DFT results

| Crystal | Case | Functional | Remark | Result |
|---|---|---|---|---|
| amorphous InGaZnO₄ (a-InGaZnO₄) | In atom (bonded to 5 O at 2.09 to 2.41 Å), defect-free, melt-quenched sample 6 | HSE06 on r2SCAN geometries | such values missed their lab check, which had only other elements; a learned potential made the glass | ¹¹⁵In NMR quadrupolar coupling parameter C_Q -252 MHz |
| amorphous In2O3 | In atom (bonded to 6 O; 3.37 Å from the defect) at interstitial H (charge +1; as a hydroxyl; nearest metals In at 2.7 Å, In at 2.7 Å, In at 2.7 Å, In at 2.8 Å and In at 2.9 Å) | LAK on r2SCAN geometries | such values missed their lab check, which had only other elements; a learned potential made the glass | ¹¹⁵In NMR quadrupolar coupling parameter C_Q -277 MHz |
| amorphous In-Ga mixed oxide with a molar In-to-Ga ratio of 3:1 | In atom (bonded to 6 O at 2.13 to 2.32 Å), defect-free, melt-quenched sample 4 | r2SCAN with semicore states | such values missed their lab check, which had only other elements; a learned potential made the glass; the sign means little, as η is near 1 | ¹¹⁵In NMR quadrupolar coupling parameter C_Q 184 MHz |
| amorphous In-Zn mixed oxide with a molar In-to-Zn ratio of 2:1 | In atom (bonded to 5 O; 2.66 Å from the defect) at an O vacancy holding two H (charge 0; as two H on metals; the missing O was bonded to 4 In; nearest metals In at 2.1 Å, In at 2.2 Å, In at 2.7 Å, In at 3.0 Å and In at 3.5 Å) | LAK on r2SCAN geometries | such values missed their lab check, which had only other elements; a learned potential made the glass; the structure isn't a minimum in HSE06 | ¹¹⁵In NMR quadrupolar coupling parameter C_Q 244 MHz |
| amorphous In-Ga-Zn oxide (In:Ga:Zn = 4:1:1) | In atom (bonded to 6 O at 2.06 to 2.54 Å), defect-free, quenched sample 1 | LAK on r2SCAN geometries | such values missed their lab check, which had only other elements; a learned potential made the glass | ¹¹⁵In NMR quadrupolar coupling parameter C_Q -205 MHz |
| amorphous In-Ga mixed oxide with a molar In-to-Ga ratio of 1:1 | In atom (bonded to 5 O and 1 H; to 5 O without the defect; 1.99 Å from the defect) at an O vacancy holding one H (charge +1; as H on metal; the missing O was bonded to 3 In; nearest metals In at 2.0 Å, In at 2.2 Å, In at 2.5 Å, Ga at 3.4 Å and In at 3.4 Å) | HSE06 on r2SCAN geometries | such values missed their lab check, which had only other elements; a learned potential made the glass | ¹¹⁵In NMR quadrupolar coupling parameter C_Q -375 MHz |
| amorphous In-Ga-Zn oxide (In:Ga:Zn = 2:1:3) | In atom (bonded to 5 O at 2.09 to 2.18 Å) (the higher in coupling of 2 such), defect-free, quenched sample 2 | DFT-r2SCAN | such values missed their lab check, which had only other elements; a learned potential made the glass | ¹¹⁵In NMR quadrupolar coupling parameter C_Q 212 MHz; asymmetry parameter η of the electric field gradient tensor 0.53 |
| amorphous InGaZnO_x (In/Ga/Zn molar ratio 4/2/3) | In atom (bonded to 5 O at 2.07 to 2.37 Å), defect-free, melt-quenched sample 4 | DFT-r2SCAN | such values missed their lab check, which had only other elements; a learned potential made the glass | ¹¹⁵In NMR quadrupolar coupling parameter C_Q -128 MHz; asymmetry parameter η of the electric field gradient tensor 0.82 |
| amorphous InGaZnO_x (In/Ga/Zn molar ratio 10/1/1) | In atom (neighbours O at 2.08, 2.11, 2.21 and 2.39 Å; H at 1.80 Å; nearest metal Ga at 3.29 Å; 1.8 Å from the defect) at interstitial H (charge -1; as H on metal; nearest metals In at 1.8 Å, In at 2.7 Å, In at 2.7 Å, In at 3.1 Å and In at 3.1 Å) | HSE06 on r2SCAN geometries | such values missed their lab check, which had only other elements; a learned potential made the glass; usually not the lowest form at this charge | ¹¹⁵In NMR quadrupolar coupling parameter C_Q -292 MHz; asymmetry parameter η of the electric field gradient tensor 0.60 |
| amorphous InGaZnO_x (In/Ga/Zn molar ratio 1/4/1) | In atom (with a share of the trapped electrons; neighbours O at 2.10, 2.14, 2.21 and 2.57 Å; nearest metal Ga at 2.67 Å; 1.56 Å from the defect) at an O vacancy holding one H (charge -1; as H on metal; the missing O was bonded to 1 In and 2 Ga; nearest metals Ga at 1.5 Å, In at 1.6 Å, Ga at 2.3 Å, Ga at 3.3 Å and Zn at 3.6 Å) | HSE06 on r2SCAN geometries | such values missed their lab check, which had only other elements; a learned potential made the glass; metals trap two of the electrons, and in HSE06 such forms are almost never as stable as charge +1 | ¹¹⁵In NMR quadrupolar coupling parameter C_Q -312 MHz; asymmetry parameter η of the electric field gradient tensor 0.43 |
| amorphous InGaZnO_x (In/Ga/Zn molar ratio 2/1/1) | In atom (bonded to 5 O at 2.11 to 2.25 Å), defect-free, melt-quenched sample 7 | LAK on r2SCAN geometries | such values missed their lab check, which had only other elements; a learned potential made the glass | ¹¹⁵In NMR quadrupolar coupling parameter C_Q -170 MHz |
| amorphous InGaZnO_x (In/Ga/Zn molar ratio 5/1/6) | In atom (bonded to 5 O at 2.08 to 2.33 Å), defect-free, melt-quenched sample 3 | HSE06 on r2SCAN geometries | such values missed their lab check, which had only other elements; a learned potential made the glass | ¹¹⁵In NMR quadrupolar coupling parameter C_Q -222 MHz |
| amorphous InGaZnO_x (In/Ga/Zn molar ratio 3/1/2) | In atom (bonded to 5 O at 2.04 to 2.34 Å), defect-free, melt-quenched sample 7 | r2SCAN with semicore states | such values missed their lab check, which had only other elements; a learned potential made the glass | ¹¹⁵In NMR quadrupolar coupling parameter C_Q -398 MHz |
| amorphous InGaZnO_x (In/Ga/Zn molar ratio 5/1/3) | In atom (neighbours O at 2.09, 2.22, 2.24, 2.30 and 2.45 Å; H at 1.79 Å; nearest metal In at 3.11 Å; 1.79 Å from the defect) at an O vacancy holding two H (charge 0; as two H on metals; the missing O was bonded to 3 In and 1 Zn; nearest metals In at 2.0 Å, In at 2.5 Å, Zn at 2.5 Å, In at 2.7 Å and In at 2.8 Å) | LAK on r2SCAN geometries | such values missed their lab check, which had only other elements; a learned potential made the glass; includes a lasting rearrangement of the glass | ¹¹⁵In NMR quadrupolar coupling parameter C_Q -379 MHz; asymmetry parameter η of the electric field gradient tensor 0.28 |
| amorphous In-Zn oxide (In:Zn = 1:1) | In atom (bonded to 6 O at 2.13 to 2.36 Å), defect-free, quenched sample 2 | DFT-r2SCAN | such values missed their lab check, which had only other elements; a learned potential made the glass | ¹¹⁵In NMR quadrupolar coupling parameter C_Q -205 MHz; asymmetry parameter η of the electric field gradient tensor 0.26 |
| amorphous InGaZnO_x (In/Ga/Zn molar ratio 3/1/1) | In atom (bonded to 5 O at 2.06 to 2.21 Å), defect-free, melt-quenched sample 4 | DFT-r2SCAN | such values missed their lab check, which had only other elements; a learned potential made the glass | ¹¹⁵In NMR quadrupolar coupling parameter C_Q 211 MHz; asymmetry parameter η of the electric field gradient tensor 0.59 |